{"compound": "gas-phase dissociative ionization e⁻ + SiH2(NEt2) → SiH(NEt2)⁺ + H + 2 e⁻", "method": "PBE0-D3(BJ)//ωB97X-D3(BJ)", "remark": "not checked against measurements", "thermochemical threshold energy at 0 K [eV]": 9.86}
{"compound": "gas-phase ion-pair dissociation e⁻ + ZrF(OH)2 → Zr(OH)2⁺ + F⁻ + e⁻", "method": "ωB97M-V//ωB97X-D3(BJ)", "remark": "not checked against measurements", "thermochemical threshold energy at 0 K [eV]": 9.72}
{"compound": "loss of neutral SiCl3 on electron ionization of gaseous SiCl3(NiPr2) to leave a rearranged NiPr2⁺ cation and 2 free electrons", "method": "ωB97M-V//ωB97X-D3(BJ)", "remark": "not checked against measurements", "thermochemical threshold energy at 0 K [eV]": 9.28}
{"compound": "the gas-phase ion-pair formation e⁻ + Si(nBu)F2 → SiF2⁻ + nBu⁺ (rearranged) + e⁻", "method": "B2GP-PLYP-D3(BJ)//ωB97X-D3(BJ)", "remark": "not checked against measurements", "thermochemical threshold energy at 0 K [eV]": 8.44}
{"compound": "dissociative electron capture by gaseous GeHF2Cl to give GeHFCl + F⁻", "method": "PBE0-D3(BJ)//ωB97X-D3(BJ)", "remark": "not checked against measurements", "thermochemical threshold energy at 0 K [eV]": 1.98}
{"compound": "gas-phase dissociative electron attachment e⁻ + Se(vinyl)Cl → Se(vinyl) + Cl⁻", "method": "CCSD(T)//ωB97X-D3(BJ)", "remark": "not checked against measurements", "thermochemical threshold energy at 0 K [eV]": -1.01}
{"compound": "the gas-phase dissociative ionization e⁻ + Sc(SH)2 → Sc(SH)⁺ + SH + 2 e⁻", "method": "CCSD(T)//ωB97X-D3(BJ)", "remark": "not checked against measurements", "thermochemical threshold energy at 0 K [eV]": 10.34}
{"compound": "gas-phase ion-pair formation e⁻ + TiCl(OMe)2 → Ti(OMe)2⁺ + Cl⁻ + e⁻", "method": "CCSD(T)//ωB97X-D3(BJ)", "remark": "not checked against measurements", "thermochemical threshold energy at 0 K [eV]": 7.85}